hexagonal Al$_2$NP (space group No. 187) by GGA-PBE → hole effective mass (harmonic mean over directions) 1.333 m_e
In2TeSe (space group P4/mmm), at 3 GPa by r²SCAN → volume change -5.484 %
hcp Sn (space group No. 194) by WC → electronic density of states at the Fermi level N(E$_F$) 0.508 states/eV per atom, mean Fermi speed 12.58 10⁵ m/s
orthorhombic HfSn$_3$O$_8$ (space group No. 65) by DFT-LDA → theoretical minimum direct band gap 0.786 eV